{"compound": "diamond-cubic Ge", "space_group": "Fd-3m", "system": "Fe on Ge's site, at the measured lattice, charge -2, spin 2, about D2d symmetry, nucleus: Ge with 4 Ge at 2.44 to 2.46 Å, 3.97 Å from the atom with the most spin, mean of 8 alike", "method": "r2SCAN on HSE06 geometries", "remark": "the isotropic part lacks core polarization", "⁷³Ge Fermi contact hyperfine interaction [MHz]": -4.13, "uniaxial part (A∥ − A_iso)/2 of the Ge-73 hyperfine tensor [MHz]": -0.27}
{"compound": "ZrN", "space_group": "Fm-3m", "system": "P migration by the interstitial mechanism, at rest P takes a site of N and pushes that atom out, under 1 bar of P2, as if the solution stayed dilute and no compound formed", "method": "RPBE + harmonic transition-state theory on rescaled r2SCAN geometries and vibrations", "remark": "not checked against measurements; the small cell strains the saddle, raising its energy", "log₁₀ of the permeability Φ (atoms m⁻¹ s⁻¹) at 100 °C": -84.3, "log₁₀ of the permeability Φ (atoms m⁻¹ s⁻¹) at 400 °C": -38.7, "log₁₀ of the permeability Φ (atoms m⁻¹ s⁻¹) at 800 °C": -17.5}
{"compound": "amorphous Ga-Zn mixed oxide with a molar Ga-to-Zn ratio of 5:1", "system": "O atom (bonded to 1 Ga and 2 Zn; 3.11 Å from the defect) at an O vacancy (charge 0; the missing O was bonded to 3 Ga; nearest metals Ga at 1.5 Å, Ga at 1.7 Å, Ga at 2.9 Å, Ga at 3.0 Å and Zn at 3.5 Å)", "method": "r²SCAN", "remark": "such values missed their lab check; a learned potential made the glass; the sign means little, as η is near 1", "electric quadrupole coupling constant C_Q of the O-17 nucleus [MHz]": -5.43, "η (EFG)": 0.94}
{"compound": "hexagonal GeO2", "system": "Y substituting for Ge (YGe), charge +2, spin 3/2, about C1 symmetry, nucleus: O with 2 Ge at 1.75 Å, 5.13 Å from the atom with the most spin", "method": "HSE06", "remark": "a lower, rearranged state exists; a state with opposed spins is lower; the ground state is unsure", "isotropic hyperfine interaction with the oxygen-17 nucleus [MHz]": -1.58, "uniaxial hyperfine constant b of the oxygen-17 nucleus (A∥ = a + 2b) [MHz]": -2.47, "e²qQ/h for ¹⁷O [MHz]": -7.23, "quadrupole asymmetry parameter": 0.33, "Voronoi spin population of the atom [electrons]": 0.039, "Ns↑ − Ns↓ in the atom's PAW sphere [electrons]": 0.001}
{"compound": "aqueous reaction in which the HO2⁻ anion oxidizes the silicon–germanium bond of the SiGe model cluster Si(OH)2F-GeH3", "system": "3 further explicit waters, etchant at 1 mol/L, multistep oxidation", "method": "r2SCAN-D4/SMD//B3LYP-D4", "remark": "this method missed its lab check; the change with temperature is unreliable; the vibrations don't confirm a saddle; ωB97M-V's barriers for Ge and SiGe are far above those from measured etch rates", "log10 of the Eyring rate constant per bond (s⁻¹) at 80 °C and 1 M etchant": 8.3}
{"compound": "oxygen interstitial close to the amorphous HfO2/amorphous In3GaZn2O8 interface", "system": "4.3 Å into the amorphous In3GaZn2O8 from interface 2, bonded to 1 In + 2 O at charge +2, bonded to 3 In + 1 Zn at charge -2", "method": "HISS", "remark": "one site in one model; includes a wider rearrangement of the stack; not converged with the cell's size; its depth differs with its charge; the same calculation in HSE06 missed its lab check", "U_eff = E(q+1) + E(q−1) − 2E(q) at q = 0 [eV]": 1.56}
{"compound": "MoO2Cl2 adsorbed on the I-precovered (5.6 nm⁻²), Si-terminated (112) surface of tetragonal MoSi2", "system": "1.24 nm² cell", "method": "rev-vdW-DF2", "remark": "this method missed its lab check on clean surfaces; the surface itself rearranges; the layer rearranges into a higher form than its reference, and a lower one may exist; an adsorbed state may be short-lived; the search may have missed a lower arrangement of the layer", "shift in adsorption energy vs. the clean surface (positive if weaker) [eV]": 1.29}
{"compound": "thermally driven ALD of Cu on Cu(111) with copper 2,4-pentanedionate, Cu(C5H7O2)2, followed by (CH3)2NNH2", "system": "doses: 10 Pa for 2 s then 100 Pa for 10 s, with 5 s purges, acac: acetylacetonate", "method": "a mean-field microkinetic model on r2SCAN+rVV10//rev-vdW-DF2 (worse than guessing on published processes)", "remark": "this model missed its lab check; the precursor already loosens a ligand as it lands; the model has no sink for the precursor's carbon, so any that stays limits growth; saturation is unsure, as dense layers rebuild the surface; no growth of Cu, with solid C favoured; that may be false, as this functional puts deposition too far uphill", "net Cu growth per cycle at 300 °C [atoms/nm²]": 0.00}